Simulation summary

| Crystal | Space group | Case | Functional | Remark | Result |
|---|---|---|---|---|---|
| orthorhombic Li2In3Sn2Pb | Pmmm | +0.75% biaxial strain in the (001) plane | GGA-PBE | - | D(E_F) 0.463 states/eV per atom; avg. in-plane stress (+ = tension) 0.197 GPa |
| hexagonal Ta3Ni3Ge2Si | P-6 | - | GGA-PBE | - | D(E_F) 0.833 states/eV per atom |
| trigonal Ir2TlGe2 | P-3m1 | - | GGA-PBEsol | - | D(E_F) 0.247 states/eV per atom |
| rhombohedral NbSeTe | R3m | on the lattice of MoSeTe | LDA | - | D(E_F) 1.312 states/eV per atom; mean carrier speed at the Fermi energy 2.156 10⁵ m/s |
| monoclinic FeCoSb4 | P2/m | - | r²SCAN | - | D(E_F) 0.136 states/eV per atom; spin polarisation of the electronic states near the Fermi level 15.90 %; largest local magnetic moment (spin contribution) 0.813 Bohr magnetons |
| trigonal MgCuSe2 | P3m1 | - | GGA-PBE | - | D(E_F) 0.598 states/eV per atom; mean carrier speed at the Fermi energy 3.242 10⁵ m/s |
| ordered W0.5Mo0.5Te2 | - | nanosheet, +2% uniaxial strain along a shortest lattice vector, other dimensions held | GGA-PBE | - | D(E_F) 0.140 states/eV per atom |
| Ta2MoCd | Fm-3m | - | r²SCAN | - | D(E_F) 0.187 states/eV per atom; mean carrier speed at the Fermi energy 2.508 10⁵ m/s |
| trigonal TaTiCN | P3m1 | on the lattice of TaMoCN | optB86b-vdW | - | D(E_F) 0.680 states/eV per atom |
| PtNi3Al4 | P4/mmm | +2.4% biaxial strain in the (001) plane | GGA-PBEsol | - | D(E_F) 0.396 states/eV per atom |
| trigonal InGaNAs | P3m1 | +3.6% uniaxial strain along [1-100], other dimensions held | GGA-PBE | - | D(E_F) 0.340 states/eV per atom |
| trigonal Ba2TiNbSe6 | P-3m1 | - | GGA-PBEsol | - | D(E_F) 0.139 states/eV per atom |
| δ′-dititanium nitride | - | - | GGA-PBEsol | - | D(E_F) 0.403 states/eV per atom |
| rhombohedral HfZrCSe | R3m | - | r²SCAN | doubtful: the smearing may have much effect on the result | D(E_F) 0.245 states/eV per atom |
| tetragonal cesium tetrachlorochromate(II) | I4/mmm | - | GGA-PBEsol | - | D(E_F) 0.122 states/eV per atom; spin polarisation of the electronic states near the Fermi level 100 %; largest local magnetic moment (spin contribution) 3.627 Bohr magnetons |
| TiP | P63/mmc | - | GGA-PBE | - | D(E_F) 0.842 states/eV per atom; spin polarisation of the electronic states near the Fermi level 16.67 %; largest local magnetic moment (spin contribution) 0.337 Bohr magnetons |